Calculated properties

According to hybrid DFT (HSE06), corundum-type indium sulfide (01-12) (S termination above In, from the bulk band edges) has a VBM depth below vacuum of 6.8 eV. According to DFT (r2SCAN), CaGe2O5 (201) (Pbam, orthorhombic) (O termination above O and CaGe2O2) has a height of occupied surface states above the valence-band maximum (VBM) of 0.55 eV and a mean in-plane tensile surface stress of 0.2 N/m.